First-principles data

Crystal & Theory & Remark & Result \\
\hline
tetragonal Sr$_{3}$Ti$_{2}$O$_{7}$(001)/hexagonal MoSe$_{2}$(0001) stack & r²SCAN+rVV10 & - & work of separation 0.429 J/m²; shortest distance across 3.25 Å; interface dipole -0.532 eV \\
Fm-3m SrSe(100) on Fm-3m PbTe(100) & r²SCAN+rVV10 & - & work of separation 0.785 J/m²; shortest distance across 3.16 Å; interface dipole -0.948 eV \\
Ba on a GaP(110) substrate & r²SCAN with HSE06 band edges & this method failed a lab check: a barrier's change between two contacts on one III–V crystal; this method failed a lab check: a barrier's change between two nitrides or other such compounds on Si or Ge & electron barrier 1.06 eV; hole barrier 1.17 eV \\
bcc Nb(110)/cubic ZnS(110) contact & r²SCAN+rVV10 with HSE06 band edges & this method failed a lab check: a barrier's change between two metals on one substrate & electron barrier 0.811 eV; hole barrier 2.59 eV \\
CrB-type NiB(010)/tetragonal SnO$_{2}$(110) stack & r²SCAN+rVV10 & - & shortest distance across 1.45 Å; interface dipole -0.825 eV \\
orthorhombic MgSiN$_{2}$(010)/cubic PbTe(100) stack & r²SCAN+rVV10 with HSE06 band edges & - & valence offset (film less substrate) -2.46 eV; conduction offset (film less substrate) 2.74 eV \\
cubic ZnS(110)/cubic Ca$_{3}$SnO(110) stack & r²SCAN+rVV10 & - & work of separation 1.47 J/m²; shortest distance across 2.64 Å; interface dipole 2.57 eV \\
Fm-3m Li3Sb(110) on Fm-3m NaI(110), fit 3 & r²SCAN+rVV10 with HSE06 band edges & - & valence offset (film less substrate) 3.22 eV; conduction offset (film less substrate) -0.217 eV \\
cubic CoSi$_{2}$(110)/hexagonal AlN(11-20) stack & r²SCAN+rVV10 & this method failed a lab check: work of separation & work of separation 2.38 J/m² \\
B-type pentoxide-type Ta$_{2}$O$_{5}$(111)–TiN(001) interface & r²SCAN+rVV10 with HSE06 band edges & - & electron barrier 0.773 eV \\
fcc Pt(111)/trigonal Ta$_{2}$C(01-11) stack & r²SCAN+rVV10 & - & work of separation 4.62 J/m²; shortest distance across 2.25 Å; contact potential 1.29 eV \\
MoSe2 on InSe & r²SCAN+rVV10 with HSE06 band edges & - & electron barrier from the lower sheet into the upper 0.227 eV \\